Simulation summary

Formula & Space group & Case & Functional & Remark & Result \\
\hline
Bi2O2S & Pnnm & (100) surface, 3.8 Å film & HSE06 & - & ionization potential 5.53 eV \\
TaV4S8 & C2/m & - & r²SCAN & - & mean distance from V to its 6 nearest neighbours 2.438 Å; mean distance from Ta to its 6 nearest neighbours 2.471 Å \\
Ta3Nb2TiC6 & P1 & neutral C interstitial, 24-atom cell & r2SCAN+SOC & - & density of states within about 0.4 eV of the Fermi level 0.303 states/eV per atom \\
Ir3PtGe4 & Pm & Sb substituting for Ge (next to 4 Ir and 2 Pt), 1 in 16 & HSE06 & - & density of states within about 0.4 eV of the Fermi level 0.190 states/eV per atom \\
KRbCd$_{2}$F$_{6}$ & Fm$\bar{3}$m, no. 225 & - & WC & - & electron effective mass 0.44 m_e \\
Cu$_{5}$AgSn$_{2}$Sb$_{2}$ & Pm, no. 6 & - & r²SCAN & - & theoretical band gap 0.00 eV \\
TiVN & P3m1, no. 156 & - & PET-OMat-S (machine-learned potential) & - & shear modulus (Hill average) 86.85 GPa; Young's modulus (Hill average) 226.6 GPa; elastic constant C11 369.6 GPa; elastic constant C12 111.4 GPa; elastic constant C13 101.6 GPa; elastic constant C33 369.4 GPa \\
Fe$_{3}$Co$_{2}$Ni$_{3}$B$_{4}$ & Cm, no. 8 & - & PBEsol & - & theoretical band gap 0.00 eV \\
Y$_{4}$ScAg$_{5}$ & P4/mmm, no. 123 & - & PBEsol & - & volume 22.2 Å³/atom \\
Hg8N4I3Cl & P-3m1 & - & r²SCAN & doubtful: the cell and its end members may not have kept one structure & energy of mixing from Hg2NCl and Hg2NI in the P63/mmc structure 1.987 meV/atom \\
Y2CuCo3Ge4 & P-4m2 & neutral B interstitial, 30-atom cell & PBEsol & doubtful & net spin moment of the cell 1.119 μB \\
LaY$_{3}$Sc$_{4}$O$_{12}$ & Pm, no. 6 & - & PBEsol & - & theoretical widest gap near the Fermi level 4.291 eV; theoretical gap between filled and empty levels 4.291 eV \\
Y$_{2}$Rh$_{2}$Zn & C2/c, no. 15 & (100) surface, film thickness 9.5 Å & HSE12s & - & work function 3.22 eV \\
SrFeCoSi2 & I-4m2 & - & HISS & - & density of states within about 0.2 eV of the Fermi level 0.347 states/eV per atom \\
Ca$_{2}$MoO$_{5}$ & I4mm, no. 107 & - & ωB97X & - & theoretical band gap 9.73 eV \\
CoPd$_{2}$Ge$_{5}$Sb$_{3}$ & P1, no. 1 & - & PBEsol & - & density of states within about 0.4 eV of the Fermi level 0.396 states/eV per atom \\